DFT results

With HISS+SOC, we obtain for AgBaZn$_{2}$ (space group R-3m) an atomic volume of 26.5 Å3/atom.

Calculations on Ag2GaBO4 (space group I-4) (+1.5% biaxial strain in the (001) plane, other dimensions held) with MACE-MPA-0+D3(BJ) (machine-learned potential) yield a strain energy per atom of 4.747 meV/atom and an average in-plane stress (σ$_{xx}$ + σ$_{yy}$)/2 (tensile > 0) of 4.267 GPa.

Calculations on InIr$_{2}$Zr (space group P4/mmm) with MACE-MPA-0 (machine-learned potential) yield an E$_{form}$ of -0.54 eV atom⁻¹.

Calculations on CaIn$_{2}$OS$_{3}$ (space group Cm) with WC yield a calculated minimum direct band gap of 1.504 eV.